When AuSi<sub>2</sub>As<sub>4</sub> (I-42m) is calculated with r²SCAN, the intensity reflection coefficient at 450 nm is 37 %, the intensity reflection coefficient at 550 nm is 44 %, the intensity reflection coefficient at 633 nm is 42 % and the intensity reflection coefficient at 650 nm is 42 %.
We ran r²SCAN on TaV3C (Pnma) and found that its density of states at the Fermi energy is 0.55 per eV per atom.
We ran HSE06 on C<sub>6</sub>H<sub>2</sub>CdN<sub>2</sub>O<sub>4</sub> (P2<sub>1</sub>/c) and found that its computed minimum direct band gap is 3.76 eV and its bandgap calculated with spin–orbit coupling (SOC) is 3.62 eV.
We ran r2SCAN+rVV10 on LaAtCl<sub>2</sub> (P2<sub>1</sub>/m) and found that its energy separation between the two highest valence bands is 0.10 eV.
When the gallium zirconium selenide GaZr<sub>4</sub>Se<sub>8</sub> (R-3m) is calculated with r2SCAN+rVV10, the density of states at the Fermi energy is 0.33 per eV per atom.
When C<sub>16</sub>H<sub>10</sub>O<sub>5</sub> (Pc) is calculated with r2SCAN+rVV10 shifted to the HSE06 gap, the refractive index n (λ → ∞) is 1.78, the high-frequency relative permittivity is 3.18, the refractive index at 589 nm is 1.83, the optical birefringence (λ → ∞) is 0.219, the optical birefringence at 589 nm is 0.246 and the Abbe no. is 22.
We ran r²SCAN on the Pu-Ni compound PuNi<sub>5</sub> (P6/mmm) and found that its on-site magnetic moment m_Pu is 4.63 μ_B.
We ran r2SCAN+rVV10 on Mg<sub>2</sub>BrCl<sub>3</sub> (R-3m) and found that its electron density-of-states effective mass is 0.36 m_e, its effective density of states in the conduction band at room temperature is 5.5e+18 cm⁻³, its energy distance from the lowest conduction band to the next is 0.59 eV, its hole effective mass m<sub>h</sub>* is 1.7 m_e, its hole DOS mass m<sub>dh</sub> is 3.0 m_e and its effective density of states for holes at room temperature is 1.3e+20 cm⁻³.
We ran r2SCAN+rVV10 on Re<sub>2</sub>O<sub>3</sub>Cl<sub>7</sub> (P2<sub>1</sub>/c) and found that its V/N is 22.1 A^3/atom.
When LiScSiO4 (Pnma) is calculated with r2SCAN+SOC, the spin-splitting energy ΔE (VB) is 0.00 meV, the k-linear spin-splitting coefficient of the valence band is 0.00 eV Å, the spin splitting Δ<sub>CB</sub> is 0.00 meV and the spin-splitting coefficient α for conduction electrons is 0.00 eV Å.
When Zr<sub>4</sub>C<sub>2</sub>Te (R-3m) is calculated with r²SCAN, the σ<sub>abs</sub>/V for a small spherical nanoparticle in water at λ = 400–700 nm is 16 μm²/μm³ and the σ<sub>abs</sub>/V for a small spherical nanoparticle in water at λ = 700–1350 nm is 5.8 μm²/μm³.
We ran r²SCAN on NbVIr2 (P4/mmm) and found that its worst-axis resistivity scaling figure of merit ρ<sub>0</sub> × λ is 24.9 ×10⁻¹⁶ Ω m².